Simulation summary

DFT (PBEsol) run on Pt3P2 (P-4m2) finished: lowest optical phonon at the zone centre (negative if imaginary) = -34.84 cm⁻¹
DFT (PBEsol) run on CaCuGe (P-6m2, #187), fixed SrCuGe cell finished: computed band gap = 0.00 eV
PET-OMat-S (machine-learned potential) run on CuAl₃P₂S₂ (P-4m2, #115) finished: volume = 19.8 Å³/atom
r²SCAN+D3(BJ) run on HgSbP (Cm), -0.8% uniaxial strain along [010] finished: lowest optical phonon at the zone centre (negative if imaginary) = 25.18 cm⁻¹
DFT (PBEsol) run on Au₂Ni₃AgIn₂ (C222, #21) finished: mean distance from Ni to its 12 nearest neighbours = 2.771 Å
DFT (r2SCAN) run on NaClF₂ (P6₃/mmc, #194) finished: computed smallest direct gap = 2.792 eV
MACE-MPA-0 (machine-learned potential) run on Zn2Ga2O5 (R3m), -1.5% biaxial strain in the (10-10) plane finished: volume = 11.3 Å³/atom
DFT (PBEsol) run on BaNi₄O₈ (R-3m, #166) finished: formation energy = -1.19 eV/atom
r²SCAN+D3(BJ)-ATM run on CuHg₂AlS₄ (I-4, #82) finished: volume = 21.6 Å³/atom
PBEsol+SOC run on V₂MoS₅Te (P3m1, #156) finished: density of states within about 0.2 eV of the Fermi level = 0.422 states/eV per atom, largest spin moment on one atom = 0.781 μB, largest orbital moment on one atom, in size = 0.010 μB
OFR2 run on InAu₅Al (P4/mmm, #123) finished: formation energy = -0.22 eV/atom
DFT (PBEsol) run on PbZn₃Se₃Te (R3m, #160), fixed CdZn₃Se₃Te cell (remark: without LO-TO splitting) finished: highest zone-center phonon frequency = 247 cm-1